compound	symmetry	system	functional	remark	result
orthorhombic CoPd2(001)	Immm, #71	film thickness 8.1 Å	PBEsol+SOC	-	surface energy 2.09 J/m2
hexagonal Zr3Ti2Pt3	P63/mcm, #193	-	DFT-HSE06	-	density of states within about 0.4 eV of the Fermi level 0.638 states/eV per atom
FeSeS	P21/c	Sb substituting for S, 1 in 8	HSE12	-	calculated widest gap near the Fermi level 0.948 eV; calculated gap between filled and empty levels 0.948 eV; net spin moment of the cell 1 μB; largest spin moment on one atom 0.427 μB
CaMgP2Se6	-	neutral magnesium antisite on the selenium site in a sheet, periodic cell with 30 atoms	DFT-PBEsol	doubtful	electron affinity 4.45 eV
monoclinic YWN3(010)	C2/m, #12	film thickness 3.6 Å	DFT-r2SCAN	-	calculated smallest direct gap 1.187 eV
YTaN2	Pnma	La substituting for Y, 1 in 8	DFT-PBEsol	-	density of states within about 0.4 eV of the Fermi level 0.255 states/eV per atom
rhombohedral TaMo7	R-3m, #166	-	EAM (force field)	without LO-TO splitting	highest zone-center phonon 244 cm-1
trigonal In5GaTe4Se2	P3m1, #156	lead incorporated on the indium sublattice (site 4 of 5), sublattice concentration 1/15	mBEEF	doubtful: it includes the strain energy of another functional's geometry	substitution energy 0.04 eV
Y2CBr2	R-3m	sheet, 2 layers	DFT (LDA)	-	ionization potential 5.89 eV
monoclinic zinc molybdate	-	hydrogen incorporated on the oxygen sublattice (2-fold site), sublattice concentration 1/16	DFT-PBEsol	-	net spin moment of the cell 1 μB
monoclinic LaZn3In	C2/m, #12	gallium incorporated on the zinc sublattice (4-fold site), sublattice concentration 1/18	DFT-HSE06	-	density of states within about 0.4 eV of the Fermi level 0.354 states/eV per atom
tetragonal Pt9Pd2Sb	P4/mmm, #123	silver incorporated on the palladium sublattice, sublattice concentration 1/8	DFT-PBEsol	-	density of states within about 0.4 eV of the Fermi level 1.161 states/eV per atom
monoclinic Sn6Ge9Si	Cm, #8	neutral tin vacancy (site 6 of 6), periodic cell with 32 atoms	DFT-HSE06	doubtful: a label or description may not fit the structure that was computed	density of states within about 0.4 eV of the Fermi level 0.174 states/eV per atom
Ba2Sr7	P-31m	neutral Sr-on-Ba antisite, 27-atom cell	DFT-r2SCAN	-	mean outward shift of the defect site's first shell of neighbours -0.024 Å; largest shift of a host atom 0.026 Å
Sc3Pt2Al	Immm	(100) surface, 5.3 Å film	vdW-DF3-opt1	-	work function 3.78 eV
tetragonal CaZn2GaAl(100)	I-4m2, #119	film thickness 10.1 Å	DFT-r2SCAN	-	work function 3.96 eV
tetragonal Ta8Ir(110)	I4/mmm, #139	film thickness 6.8 Å	PET-OMAD-S (machine-learned potential)	-	surface energy 2.90 J/m2
InSbTe2	-	As substituting for Te (5-fold site) in a sheet, 1 in 16	WC	doubtful	work function 4.06 eV
orthorhombic MnNiGe	-	-	DFT-HSE06	-	density of states within about 0.4 eV of the Fermi level 0.339 states/eV per atom; spin polarisation near the Fermi level -6.31 %; largest spin moment on one atom 3.979 μB
monoclinic gallium monochloride	C2/m, #12	two-dimensional crystal, N = 3 layers	r2SCAN+D4	-	electron affinity 3.94 eV
orthorhombic LaRhSn2(100)	Cmcm, #63	film thickness 9.0 Å	DFT-PBEsol	-	surface energy 1.14 J/m2
rhombohedral Hf2Ta5C7	R-3m, #166	-	DFT-PBEsol	-	density of states within about 0.4 eV of the Fermi level 0.284 states/eV per atom
tetragonal MgZr3Ti2(110)	P4/mmm, #123	film thickness 8.5 Å	rMS-RPBEl	-	density of states within about 0.2 eV of the Fermi level 1.439 states/eV per atom
Ni2Cu13	P-1	-	MEAM (force field)	-	bulk modulus 148 GPa